crystal & symmetry & functional & theoretical E$_{gap}$ [eV] \\
\hline
CaCo2SiGa & I4mm & hybrid DFT (HSE06) & 0.00 \\